Computed values

Compound, Case, Theory, Remark, Result
amorphous Si3N4 with 4.3 NH2 and 4.3 NH per nm², "reaction N-H* + Ru(tmm)(CO)3 → N-Ru(CO)3(tmm·H)* (Ru(tmm)(CO)3 = tricarbonyl(trimethylenemethane)ruthenium) at a full inhibitor layer of trichloro(propyl)silane (bound by Si(nPr)Cl3 + H* → SiC3H7Cl2* + HCl; 2.6 per nm²), less one molecule per cell,, 1.16 nm² cell, gas at 10 Pa", transition-state theory on ωB97M-V//r2SCAN+rVV10, "not checked against measurements; from a constrained structure, not a true saddle; its edge-sharing tetrahedra may be unusually reactive; one patch of a glass that a learned potential made; the product can fall back, so it assumes a further step that takes 1 s; the slab has a lower form; the true top may be higher; with estimated vibrations", "lg(r_net / s⁻¹) per site, competing pathways excluded, T = 150 °C -19.8; lg(r_net / s⁻¹) per site, competing pathways excluded, T = 250 °C -18.6; lg(r_net / s⁻¹) per site, competing pathways excluded, T = 350 °C -17.8"
bare Co(0001), "reaction [C2H3O2]* + MoCl5 → Cl* + [C2H3O2]MoCl4* at a full inhibitor layer of acetic acid (bound by AcOH → C2H3O2* + ½ H2; 6.8 per nm²), 1.47 nm² cell, gas at 10 Pa", transition-state theory on rev-vdW-DF2//r2SCAN+rVV10, "not checked against measurements; a chelated product may be lower; a product has no bond to the surface, and might desorb; an unconfirmed saddle; each molecule is taken to wait as the bound ion; the adsorbed precursor is ionized, so this holds only at about one per cell; the product can fall back, so it assumes a further step that takes 1 s; with estimated vibrations", "lg(r_net / s⁻¹) per site, competing pathways excluded, T = 250 °C -7.9; lg(r_net / s⁻¹) per site, competing pathways excluded, T = 400 °C -6.3; lg(r_net / s⁻¹) per site, competing pathways excluded, T = 550 °C -5.3"
a-TiO2 (4.1 OH/nm²), "reaction C4H9S* + H* → BuSH at a full inhibitor layer of butanethiol (bound by BuSH + OH* → C4H9S* + H2O; 2.7 per nm²), surface cell area 1.46 nm²", transition-state theory on rev-vdW-DF2//r2SCAN+rVV10, r2SCAN+rVV10 missed its lab check on layers' densities and losses; a higher saddle may lie on the way; one patch of a glass that a learned potential made; the loss may only thin the layer; the reference surface relaxed to a lower form, "lg(r_net / s⁻¹) per site, competing pathways excluded, T = 150 °C 4.8; lg(r_net / s⁻¹) per site, competing pathways excluded, T = 250 °C 6.3; lg(r_net / s⁻¹) per site, competing pathways excluded, T = 350 °C 7.3; lg(r_net / s⁻¹) per site, competing pathways excluded, T = 450 °C 8.1"
amorphous Ta2O5 with 4.7 OH per nm², "reaction O-[C4H12NSi]* + MoCl5 → O-MoCl4* + [C4H12NSi]Cl at a full inhibitor layer of bis(dimethylamino)dimethylsilane (bound by SiMe2(NMe2)2 + H* → SiC4H12N* + C2H7N; 3.1 per nm²), less one molecule per cell,, 1.27 nm² cell, gas at 10 Pa", transition-state theory on rev-vdW-DF2//r2SCAN+rVV10, "not checked against measurements; an unconfirmed saddle; one patch of a glass that a learned potential made; other bonds change too; the adsorbed precursor is ionized, so this holds only at about one per cell; the slab has a lower form; with estimated vibrations", "lg(r_net / s⁻¹) per site, competing pathways excluded, T = 250 °C -9.5; lg(r_net / s⁻¹) per site, competing pathways excluded, T = 400 °C -7.7; lg(r_net / s⁻¹) per site, competing pathways excluded, T = 550 °C -6.5"
clean W(110) surface, "reaction [C2H3O2]* + AlMe3 → Me* + [C2H3O2]AlMe2* (AlMe3 = trimethylaluminium) at a full inhibitor layer of acetic acid (bound by AcOH → C2H3O2* + ½ H2; 7.4 per nm²), less one molecule per cell,, 10 Pa gas pressure, 1.48 nm² cell", transition-state theory on optB88-vdW//r2SCAN+rVV10, "not checked against measurements; from a constrained structure, not a true saddle; the final products' energy is unknown; with estimated vibrations", "lg(r_net / s⁻¹) per site, competing pathways excluded, T = 150 °C -30.7; lg(r_net / s⁻¹) per site, competing pathways excluded, T = 250 °C -25.3; lg(r_net / s⁻¹) per site, competing pathways excluded, T = 350 °C -21.5"
amorphous SiO2 with 4.1 OH per nm², "reaction O-H* + Hf(NO3)4 → O-Hf(NO3)3* + HNO3 at a full inhibitor layer of (dimethylamino)trimethylsilane (bound by SiMe3(NMe2) + H* → SiC3H9* + C2H7N; 2.8 per nm²), 1.45 nm² cell, gas at 10 Pa", transition-state theory on HSE06-D3(BJ)//r2SCAN+rVV10, not checked against measurements; one patch of a glass that a learned potential made; the slab has a lower form; with estimated vibrations, "lg(r_net / s⁻¹) per site, competing pathways excluded, T = 150 °C -24.6; lg(r_net / s⁻¹) per site, competing pathways excluded, T = 250 °C -20.4; lg(r_net / s⁻¹) per site, competing pathways excluded, T = 350 °C -17.5"
a-Al2O3 (7.2 OH/nm²), "reaction O-H* + MoCl5 → O-MoCl4* + HCl at a full inhibitor layer of butyltrihydroxysilane (bound by Si(nBu)(OH)3 + OH* → SiC4H11O3* + H2O; 3.6 per nm²), less one molecule per cell,, 10 Pa gas pressure, 1.11 nm² cell", transition-state theory on optB88-vdW//r2SCAN+rVV10, "not checked against measurements; a product has no bond to the surface, and might desorb; an unconfirmed saddle; one patch of a glass that a learned potential made; the reference layer relaxed to a lower form; the separated products may be too high; the slab has a lower form; with estimated vibrations", "lg(r_net / s⁻¹) per site, competing pathways excluded, T = 250 °C 4.1; lg(r_net / s⁻¹) per site, competing pathways excluded, T = 400 °C 4.1; lg(r_net / s⁻¹) per site, competing pathways excluded, T = 550 °C 4.0"
clean Mo(110) surface, "reaction [C6H17N2Si]* + Mo(PhEt)2 → [C6H17N2Si]Mo(PhEt)* + PhEt (Mo(PhEt)2 = bis(ethylbenzene)molybdenum) at a full inhibitor layer of bis(dimethylamino)dimethylsilane (bound by SiMe2(NMe2)2 → SiC6H17N2* + ½ H2; 2.0 per nm²), 10 Pa gas pressure, 1.54 nm² cell", transition-state theory on r2SCAN+rVV10, not checked against measurements; a structure isn't fully relaxed; an unconfirmed saddle; with estimated vibrations, "lg(r_net / s⁻¹) per site, competing pathways excluded, T = 150 °C -26.1; lg(r_net / s⁻¹) per site, competing pathways excluded, T = 250 °C -20.9; lg(r_net / s⁻¹) per site, competing pathways excluded, T = 350 °C -17.3"
"TiN(111), with a full layer of O in the places of the next N, and H on one O in three, carrying the product of O-H* + RuCp2 → O-Ru(C5H5)* + CpH", "reaction Ru(C5H5)* + H2 → RuH(C5H5)* + H* (with that H on an atom that held the fragment), 10 Pa gas pressure, 0.93 nm² cell", transition-state theory on r2SCAN+rVV10, "not checked against measurements; the product can fall back, so it assumes a further step that takes 1 s", "lg(r_net / s⁻¹) per site, competing pathways excluded, T = 150 °C -16.7; lg(r_net / s⁻¹) per site, competing pathways excluded, T = 250 °C -15.6; lg(r_net / s⁻¹) per site, competing pathways excluded, T = 350 °C -14.8; lg(r_net / s⁻¹) per site, competing pathways excluded, T = 450 °C -14.3"
hydroxylated m-ZrO2(-111) surface (4.5 bridging OH/nm²), "reaction O-H* + Ru(tmm)(CO)3 → O-Ru(CO)3(tmm·H)* (Ru(tmm)(CO)3 = tricarbonyl(trimethylenemethane)ruthenium) at a full inhibitor layer of (dimethylamino)trimethylsilane (bound by SiMe3(NMe2) + H* → SiC3H9* + C2H7N; 3.0 per nm²), 10 Pa gas pressure, 1.33 nm² cell", transition-state theory on r2SCAN+rVV10, "not checked against measurements; from a constrained structure, not a true saddle; the final products' energy is unknown; with estimated vibrations", "lg(r_net / s⁻¹) per site, competing pathways excluded, T = 150 °C -45.8; lg(r_net / s⁻¹) per site, competing pathways excluded, T = 250 °C -37.1; lg(r_net / s⁻¹) per site, competing pathways excluded, T = 350 °C -31.2"
clean Cu(111) surface, "reaction [C2H3O2]* + Zr(NMe2)4 → NMe2* + [C2H3O2]Zr(NMe2)3* (Zr(NMe2)4 = tetrakis(dimethylamido)zirconium) at a full inhibitor layer of acetic acid (bound by AcOH → C2H3O2* + ½ H2; 6.7 per nm²), less one molecule per cell,, 10 Pa gas pressure, 1.48 nm² cell", transition-state theory on r2SCAN+rVV10, "not checked against measurements; from a constrained structure, not a true saddle; the product can fall back, so it assumes a further step that takes 1 s; the top may be a constrained point on the way into the layer; with estimated vibrations", "lg(r_net / s⁻¹) per site, competing pathways excluded, T = 150 °C -4.4; lg(r_net / s⁻¹) per site, competing pathways excluded, T = 250 °C -6.9; lg(r_net / s⁻¹) per site, competing pathways excluded, T = 350 °C -8.6"
a-HfO2 (6.7 OH/nm²), "reaction O-H* + HfCp2Cl2 → O-Hf(C5H5)Cl2* + CpH (HfCp2Cl2 = dichlorobis(cyclopentadienyl)hafnium) at a full inhibitor layer of acetic acid (bound by AcOH + OH* → C2H3O2* + H2O; 6.7 per nm²), less one molecule per cell,, 10 Pa gas pressure, 1.19 nm² cell", transition-state theory on r2SCAN+rVV10, "not checked against measurements; a surface atom is drawn up, over an unknown barrier; from a constrained structure, not a true saddle; one patch of a glass that a learned potential made; the true top may be higher; with estimated vibrations", "lg(r_net / s⁻¹) per site, competing pathways excluded, T = 150 °C -12.0; lg(r_net / s⁻¹) per site, competing pathways excluded, T = 250 °C -10.1; lg(r_net / s⁻¹) per site, competing pathways excluded, T = 350 °C -8.9"
"Ru(0001), with a quarter layer of O in hcp hollows (2×2)", "reaction aniline → NHPh* + H* (by N-H scission, on the surface's metal atoms), 1.01 nm² cell, gas at 10 Pa", transition-state theory on r2SCAN+rVV10, this method missed its lab check on sticking probabilities; assumes that the H is carried off; with estimated vibrations, "lg(r_net / s⁻¹) per site, competing pathways excluded, T = 150 °C -3.4; lg(r_net / s⁻¹) per site, competing pathways excluded, T = 250 °C -0.3; lg(r_net / s⁻¹) per site, competing pathways excluded, T = 350 °C 1.3; lg(r_net / s⁻¹) per site, competing pathways excluded, T = 450 °C 1.2"
"OH-covered Cu2O(100) (5.6 bridging OH per nm²), a model for native Cu oxide", "reaction [C6H6N]* + Ru(EtCp)2 → EtCp* + [C6H6N]Ru(EtCp) (Ru(EtCp)2 = bis(ethylcyclopentadienyl)ruthenium) at a full inhibitor layer of aniline (bound by aniline + OH* → C6H6N* + H2O; 4.2 per nm²), 10 Pa gas pressure, 1.43 nm² cell", transition-state theory on optB88-vdW//r2SCAN+rVV10, "not checked against measurements; a surface atom is drawn up, over an unknown barrier; from a constrained structure, not a true saddle; the final products' energy is unknown; with estimated vibrations", "lg(r_net / s⁻¹) per site, competing pathways excluded, T = 150 °C -52.0; lg(r_net / s⁻¹) per site, competing pathways excluded, T = 250 °C -42.2; lg(r_net / s⁻¹) per site, competing pathways excluded, T = 350 °C -35.4"
"AlN(0001), with NH2 on three in four of the top Al atoms and NH3 on the rest, carrying the product of N-H* + MoF6 → N-MoF5* + HF", "reaction MoF5* + H2 → MoHF4* + HF, 1.00 nm² cell, gas at 10 Pa", transition-state theory on r2SCAN+rVV10, not checked against measurements; a lower path may exist; the adsorbed by-product has given its proton to another atom; the polar slab has an unscreened field; the precursor's own reaction is doubtful; the reference surface relaxed to a lower form, "lg(r_net / s⁻¹) per site, competing pathways excluded, T = 150 °C -12.7; lg(r_net / s⁻¹) per site, competing pathways excluded, T = 250 °C -10.0; lg(r_net / s⁻¹) per site, competing pathways excluded, T = 350 °C -8.1; lg(r_net / s⁻¹) per site, competing pathways excluded, T = 450 °C -6.8"
amorphous MoO3 with 4.1 OH per nm² (a model of molybdenum's native oxide), "reaction OH* + BuPO3H2 → O2P(OH)Bu* + H2O (BuPO3H2 = butylphosphonic acid), 1.46 nm² cell, gas at 10 Pa", transition-state theory on HSE06-D3(BJ)//r2SCAN+rVV10, r2SCAN+rVV10 missed its lab check on sticking probabilities; a higher saddle may lie on the way; no saddle was found; one patch of a glass that a learned potential made; the path is probably at a poor site, "lg(r_net / s⁻¹) per site, competing pathways excluded, T = 150 °C 1.1; lg(r_net / s⁻¹) per site, competing pathways excluded, T = 250 °C 3.6; lg(r_net / s⁻¹) per site, competing pathways excluded, T = 350 °C 3.2; lg(r_net / s⁻¹) per site, competing pathways excluded, T = 450 °C 2.8"
amorphous WO3 with 4.1 OH per nm² (a model of tungsten's native oxide), "reaction Hf(OiPr)4 → Hf(OiPr)3* + OiPr* (Hf(OiPr)4 = tetraisopropoxohafnium), 1.46 nm² cell, gas at 10 Pa", transition-state theory on optB88-vdW//r2SCAN+rVV10, "r2SCAN+rVV10 missed its lab check on sticking probabilities; one patch of a glass that a learned potential made; the product can fall back, so it assumes a further step that takes 1 s; with estimated vibrations", "lg(r_net / s⁻¹) per site, competing pathways excluded, T = 150 °C -7.3; lg(r_net / s⁻¹) per site, competing pathways excluded, T = 250 °C -5.9; lg(r_net / s⁻¹) per site, competing pathways excluded, T = 350 °C -5.1; lg(r_net / s⁻¹) per site, competing pathways excluded, T = 450 °C -6.5"
H-terminated Si(110) (one H per top-layer Si atom), "reaction Si-H* + SiH4 → Si-SiH3* + H2, 10 Pa gas pressure, 1.25 nm² cell", transition-state theory on optB88-vdW//r2SCAN+rVV10, r2SCAN+rVV10 missed its lab check on sticking probabilities; a lower path may exist, "lg(r_net / s⁻¹) per site, competing pathways excluded, T = 150 °C -26.1; lg(r_net / s⁻¹) per site, competing pathways excluded, T = 250 °C -20.6; lg(r_net / s⁻¹) per site, competing pathways excluded, T = 350 °C -16.9; lg(r_net / s⁻¹) per site, competing pathways excluded, T = 450 °C -14.1"